DFT results

PET-MAD-S 1.6 (machine-learned potential) run on ordered Ta₀.₅Nb₀.₅Pd (space group P4mm) finished: frequency of the lowest Γ-point optical mode (negative values denote imaginary frequencies) = 126.4 cm⁻¹